Calculated properties

crystal  space group  system  method  remark  energy of formation for net charge +1 with the electron chemical potential at the VBM [eV]  energy of formation for net charge 0 with the electron chemical potential at the VBM [eV]
C7H10Al3FNO12P3  P-1  oxygen monovacancy, site 2i at 0.35 1.0 0.81, in equilibrium with the phases into which the crystal would decompose  r2SCAN+rVV10 with HSE06 band edges  further charges may be stable  -0.95  1.96